Calculated properties

When a sheet of HfNb2Se6 is calculated with r2SCAN+SOC, the work function Φ is 5.3 eV.
When a neutral Se vacancy in PdBiSe (P3m1) (27-atom cell, from the pure elements) is calculated with HSE06 (remark: doubtful: it includes the strain energy of another functional's geometry), the formation enthalpy is 1.3 eV.
When Ti2Te2P (R-3m) is calculated with LDA, the density of states within about 0.2 eV of the Fermi energy is 0.461 states/eV per atom.
We ran LDA on Pd at the Ni position (Pd_{Ni}) in SrNi2Zn3 (P6/mmm) (site fraction 1/12) and found that its density of states within about 0.4 eV of the Fermi energy is 0.501 states/eV per atom.
We ran r2SCAN+D3(BJ)+SOC on the (110) facet of SrAsH (P21/m) (9.5 Å thick) and found that its ionization potential is 3.7 eV.
We ran PBEsol on a neutral missing Nb atom (V_{Nb}) (site 1 of 5) in Nb14MoIn (P4/mmm) (32 atoms/cell) and found that its density of states within about 0.4 eV of the Fermi energy is 1.085 states/eV per atom.
When a sheet of Y2OBr2 (C2/m) (1 layer) is calculated with r2SCAN+D3(BJ), the cleavage energy is 0.2 J m-2.
When the (010) facet of ScHf2NiCu2Al3 (Amm2) (11.1 Å thick) is calculated with r2SCAN+rVV10, the work function Φ is 3.7 eV.
When Fe2CoNiPt2 (Amm2) is calculated with PBEsol, the V/N is 12 Å3/atom.
We ran r2SCAN on Mo substituting for Ti in HfZrTi2N4 (P4/mmm) (1 in 8) and found that its density of states within about 0.4 eV of the Fermi energy is 0.446 states/eV per atom.
When Mg4ZnIn5 (P-1) is calculated with PET-OMat-S (machine-learned potential) (remark: without LO-TO splitting), the highest phonon wavenumber at q = 0 (without LO–TO splitting) is 199 1/cm.
We ran BEEF-vdW on Fe substituting for Al (site 2 of 2) in In3AlAs4 (Cm) (1 in 6) and found that its M_tot per cell is 5.002 μ_B and its maximum local spin moment is 3.441 μ_B.
We ran PBEsol on La3Cu2 (I4/mmm) and found that its formation enthalpy is -0.1 eV atom⁻¹.
When Tl substituting for In in Ag2InBSe4 (I-4) (1 in 4) is calculated with PET-OMat-S (machine-learned potential), the substitution energy E_sub is 0.9 eV.
We ran r2SCAN on a neutral missing S atom (V_{S}) (next to 6 Zr) in HfZrCS (P-6m2) (32-atom host supercell, chemical potentials taken from the elemental phases) and found that its formation enthalpy is 4.5 eV.
When the (11-20) facet of Mo2GaC (R3m) (7.5 Å thick) is calculated with r2SCAN, the surface energy σ is 2.3 J m-2.